DFT results

Within Boltzmann equation in PET-OMat, on a structure that the potential relaxed and DFT didn't, VSbO4 (I4_1md, No. 109) (temperature: 300, grain: 50) (remark: without scattering by spins) is found to have a κph,b (300 K, MLIP + BTE) of 22.08 W/(m K), a c-axis κ_lat at 300 K from Boltzmann transport with a machine-learned force field of 30.44 W/(m K) and a κl,avg (grain size 50 nm, 300 K, MLIP-BTE) of 10.05 W/(m K).

Sr9HO8 (I4/mmm, No. 139) (spin-orbit: if heavy) was studied in r2SCAN, where its r2SCAN square-wire resistivity ρ (w = 8 nm, T = 300 K, any SOC correction included) equals 93.5 μΩ-cm.